DFT results

According to DFT (PBEsol), Hf2Te2HF3 [No. 69] has an energy of mixing from HfTeF2 and HfTeH2 in the P4/mmm structure of 8.833 meV/atom.